Simulation summary

SevenNet-0 (machine-learned potential) gives neutral Hf_Zr in HZO in P-4m2 (24-atom cell, from the pure elements) an E_form of -0.61 eV.

GGA-PBEsol predicts that TiCrC2 in R-3m has an a-axis length of 2.929 Å and a unit-cell parameter c of 14.43 Å.

In the lab, HfN (Fm-3m) shows a work function of 3.7 eV. rev-vdW-DF2 predicts that hafnium mononitride (11-20) in P6_3mc (5.2 Å film) has a vacuum work function of 3.23 eV.

r²SCAN predicts that SnGeCSi9 in Cm (remark: doubtful: the cell and its end members may not have kept one structure) has an enthalpy of mixing ΔH_mix from the Cm end members SnGe2Si9 and SnC2Si9 of -13.15 meV atom⁻¹.

r²SCAN gives Al4C2Si (11-20) in R-3m (8.9 Å film) a theoretical band gap Eg of 0.00 eV.

GGA-PBEsol gives the (100) surface of PtCoAl in I4mm (4.1 Å film) a theoretical band gap Eg of 0.00 eV.

GGA-PBE predicts that Li3TlTe2Se in P4/mmm has an E_f of -0.55 eV atom⁻¹.

r²SCAN predicts that the (11-20) surface of InAl3N4 in P3m1 (8.0 Å film) has a CBM depth below vacuum of 3.70 eV.